Simulation summary

r2SCAN+rVV10 predicts that the monoclinic Sc3Te4 (001) surface (space group C2/m, No. 12) (half a layer of Sc termination above Te) has an E_vac − E_F of 3.6 eV.
r2SCAN predicts that the tetragonal NiMg3Sc4 (100) surface (space group P4/mmm, No. 123) (4 Sc termination above Mg3Ni) has an E_vac − E_F of 3.2 eV.
r2SCAN gives the orthorhombic Rh3Te2 (110) surface (space group Cmcm, No. 63) (half a layer of Te termination above Te) an E_vac − E_F of 4.7 eV.
r2SCAN predicts that the (100) surface of CaY3In2 (space group Pmma) (ending in Y2In2 over CaY) has an E_vac − E_F of 3.7 eV.
r2SCAN gives the (101) surface of PdPt2 (space group I4/mmm) (ending in Pt over Pt) an E_vac − E_F of 5.3 eV.
r2SCAN gives the monoclinic Y5Ge2O12 (100) surface (space group C2/m, No. 12) (YGe2O4 termination above 4 O) an E_vac − E_F of 2.7 eV.
r2SCAN gives the hexagonal GaMgTm (10-10) surface (space group P-62m, No. 189) (GaMgTm termination above Mg) an E_vac − E_F of 3.7 eV.
r2SCAN gives the tetragonal Ir4Co (110) surface (space group I4/m, No. 87) (Co termination above Ir) an E_vac − E_F of 4.5 eV.